Simulation summary

| Formula | Space group | System | Method | Remark | Fermi level above E$_V$ at which the stable charge state changes between -1 and -2, for a hydrostatic volume change of -1.5% [eV] | Fermi level above E$_V$ at which the stable charge state changes between -1 and -2, for a hydrostatic volume change of +1.5% [eV] | Thermodynamic transition level ε(-1/-2) relative to the valence band maximum under -2% biaxial strain in the (001) plane [eV] | Thermodynamic transition level ε(-1/-2) relative to the valence band maximum under +2% biaxial strain in the (001) plane [eV] | Defect level E(-1/-2) − E$_v$ in the most stable orientation, uniaxially stressed along [100] to -1% strain [eV] | Defect level E(-1/-2) − E$_v$ in the most stable orientation, uniaxially stressed along [100] to +1% strain [eV] |
|---|---|---|---|---|---|---|---|---|---|---|
| wurtzite AlN | P63mc | Mg on Al's site next to a vacancy of Al, in its lowest form at each charge | hybrid DFT (HSE06) | the spin is unsure; the pair may not be bound; its two charges lie on unlike sites or axes; not checked against measurements | 2.320 | 2.294 | 2.612 | 2.000 | 2.354 | 2.232 |